Calculated properties

Calculations on a Cd-on-Zn substitution (6-fold site) in Ni1 O4 Zn2 in Imma, No. 74 (1/8 substitution) with hybrid DFT (HSE06) yield a cell spin magnetic moment of 0.002 μB and a largest local magnetic moment (spin contribution) of 0.041 μB.
Calculations on Se substituting for Bi in rhombohedral BiAlO3 in R3c (1 in 8) with DFT (PBEsol) (remark: doubtful: the moment doesn't fit the electron count, so bands are partly filled on this k-mesh) yield a cell spin magnetic moment of 0.851 μB and a largest local magnetic moment (spin contribution) of 0.339 μB.